According to optB86b-vdW, AbA-BcB-CbC-AcA-stacked 4-layer MoS2 (sites lettered from the bottom, anions in capitals) (remark: not checked against measurements) has a mean electrostatic potential at the atomic positions in layer 2 referenced to that in layer 1 (bottom layer counted first) of -50.3 mV, a mean electrostatic potential at the atomic positions in layer 3 referenced to that in layer 2 (bottom layer counted first) of 0.0 mV and a mean electrostatic potential at the atomic positions in layer 4 referenced to that in layer 3 (bottom layer counted first) of 50.3 mV.
At the rev-vdW-DF2 with spin-orbit coupling level, a 4-monolayer-thick WS2 film stacked AbA/BcB/AbA/BcB from bottom to top (sites lettered from the bottom, anions in capitals) (remark: not checked against measurements) shows a mean electrostatic potential at the atomic positions in layer 2 referenced to that in layer 1 (bottom layer counted first) of -50.7 mV, a mean electrostatic potential at the atomic positions in layer 3 referenced to that in layer 2 (bottom layer counted first) of 59.2 mV and a mean electrostatic potential at the atomic positions in layer 4 referenced to that in layer 3 (bottom layer counted first) of -67.9 mV.
According to rev-vdW-DF2 with spin-orbit coupling, a 5-layer stack of BN in Ab Bc Cb Ac Cb stacking (sites lettered from the bottom, anions in capitals) (remark: not checked against measurements) has a mean electrostatic potential at the atomic positions in layer 2 referenced to that in layer 1 (bottom layer counted first) of 161.1 mV, a mean electrostatic potential at the atomic positions in layer 3 referenced to that in layer 2 (bottom layer counted first) of 1.4 mV, a mean electrostatic potential at the atomic positions in layer 4 referenced to that in layer 3 (bottom layer counted first) of -135.7 mV and a mean electrostatic potential at the atomic positions in layer 5 referenced to that in layer 4 (bottom layer counted first) of 103.0 mV.
At the DFT-LDA level, a 5-layer stack of WSe2 in AbA BcB CaC BcB AbA stacking (sites lettered from the bottom, anions in capitals) (remark: not checked against measurements) shows a mean electrostatic potential at the atomic positions in layer 2 referenced to that in layer 1 (bottom layer counted first) of -52.3 mV, a mean electrostatic potential at the atomic positions in layer 3 referenced to that in layer 2 (bottom layer counted first) of -63.1 mV, a mean electrostatic potential at the atomic positions in layer 4 referenced to that in layer 3 (bottom layer counted first) of 63.1 mV and a mean electrostatic potential at the atomic positions in layer 5 referenced to that in layer 4 (bottom layer counted first) of 52.3 mV.